Calculated properties

formula, symmetry, case, method, remark, result
scandium trialuminide (Al3Sc), "Pm-3m, no. 221", "L12 structure, in shear on (001) along [100], other stresses relaxed", r2SCAN, past the first instability in r2SCAN, min. Al-Al distance at max. stress (neighbors defined at zero strain) 2.7 Å; maximum Al-Al distance at maximum stress among pairs that are neighbors at zero strain 3.54 Å; minimum Al–Sc distance at maximum stress among atoms that are neighbors in the unstrained crystal 2.7 Å; maximum Al–Sc bond length at peak stress (bonds as defined in the unstrained crystal) 3.54 Å
Pb2ZrTiO6, R3m, interstitial Pd, DD-RSH-CAM, a lower state may be missing; less sure for a partly filled d or f shell; this method missed its lab check, (+3/+4) charge transition level above the VBM 0.92 eV; (+3/+4) charge transition level below the CBM 3.50 eV; (+2/+3) charge transition level above the VBM 1.23 eV; (+2/+3) charge transition level below the CBM 3.19 eV; (+1/+2) charge transition level above the VBM 2.34 eV; (+1/+2) charge transition level below the CBM 2.08 eV
SiHI2 on Si-terminated C54 TiSi2(111) with a preadsorbed iodine density of 5.9 × 10¹⁴ atoms/cm², -, 1.36 nm² cell, rev-vdW-DF2, "this method missed its lab check on clean surfaces; the surface itself rearranges; the layer rearranges into a higher form than its reference, and a lower one may exist; the layer has a lower arrangement that the search missed", formation energy w.r.t. HI(g) + SiH4(g) + H2(g) -1.68 eV; adsorption energy relative to that on the clean surface (positive = destabilized) 0.80 eV
Ti2AlN, "P6_3/mmc, no. 194", substitutional hafnium on the aluminum site (Hf(Al)), r2SCAN, not checked against measurements, "defect formation energy of dissolved Hf, chemical potentials fixed by bulk Hf and bulk Al 1.15 eV"
"hydroxylated α-Al2O3(0001), with 15.3 bridging OH per nm²", -, "band of the Ti-O stretch of O bonded to two Al and Ti (mixed with the Al-O stretch of O bonded to two Al and Ti; one mode per cell) at the reacting site after the step O-SiMe3* + TiCl4 → O-TiCl3* + SiMe3Cl (earlier: SiMe3(NMe2) binds at O-H and loses NMe2 as HNMe2), 1.4 nm² cell", r2SCAN+rVV10, not checked against measurements; the product may have lower forms, "integrated IR absorption intensity per cell, polarised along the surface normal 98 km/mol"
reaction 1/2 [Cu(iPr-amd)]2(g) → Cu(s) + CH3CH(CH3)NC(CH3)NC(CH3)CH3(g) + 1/2 H2(g), -, "iPr-amd: N,N'-diisopropylacetamidinate", ωB97M-V with measured sublimation enthalpies, this method missed its lab check, reaction enthalpy at 298 K 0.49 eV
decomposition of adsorbed CH3OH to adsorbed CH2OH and adsorbed H on silicon-terminated HfSi(210) (indexed with b < c < a), -, -, r2SCAN+rVV10//rev-vdW-DF2, not checked against measurements, reaction energy at infinite separation of the adsorbed species 0.75 eV
"initially bare TiN(100), after 2.8 exchanges per nm² of N for 3 Cl", -, "one impact of a neutral 25 eV Ar atom, incident along the normal, aimed at a point 0.1 Å from the highest Ti atom, on a line that passes 0.10 Å from Ti at the top and 0.09 Å from N 1.9 Å below the top, slab at 0 K, depths below the host's highest atom, negative above it", r2SCAN molecular dynamics, "one trajectory, not a mean", PE gain (t = 48.5 fs) 14.12 eV; PE gain (t = 64.8 fs) 13.47 eV; PE gain (t = 81.5 fs) 13.67 eV; PE gain (t = 98.2 fs) 10.49 eV; PE gain (t = 115.1 fs) 11.16 eV; PE gain (t = 131.9 fs) 10.10 eV
amorphous Ga-Zn oxide (Ga:Zn = 5:1), -, "Ga atom (bonded to 4 O at 1.83 to 1.89 Å) (the lower in coupling of 2 such), defect-free, quenched sample 3", r2SCAN, such values missed their lab check; a learned potential made the glass, gallium-71 quadrupolar coupling C_Q 11.9 MHz; quadrupolar asymmetry parameter ηQ 0.63
unsupported (110) slab of rutile TiO2 (space group P42/mnm) containing 6 cation layers, -, "2×1 cell, bare, doped with 1 Hf for Ti per 38 Å² cell, dopants in the outermost cation layer", PBEsol on r2SCAN+rVV10 geometries, the same calculation in r2SCAN+rVV10 missed its lab check, segregation energy from the film's middle (negative if favorable) 0.100 eV per Hf
amorphous indium-zinc oxide (5:1 In:Zn), -, "In atom (bonded to 6 O at 2.17 to 2.49 Å), defect-free, quenched sample 3", HSE06 on r2SCAN geometries, "such values missed their lab check, which had only other elements; a learned potential made the glass", ¹¹⁵In C_Q 216 MHz
amorphous gallium-zinc oxide (1:5 Ga:Zn), -, "Zn atom (with a share of the trapped electrons; neighbours O at 1.94, 2.04 and 2.08 Å; nearest metal Zn at 2.40 Å; 4.01 Å from the defect) at interstitial H (charge -1; as a hydroxyl; nearest metals Zn at 2.3 Å, Zn at 2.3 Å, Ga at 2.4 Å, Zn at 2.4 Å and Zn at 2.6 Å)", r2SCAN, "such values missed their lab check; a learned potential made the glass; it may ionize in a larger cell; metals trap two of the electrons, and in HSE06 such forms are almost never as stable as charge +1", ⁶⁷Zn NQCC (C_Q) -16.5 MHz; quadrupolar asymmetry parameter ηQ 0.47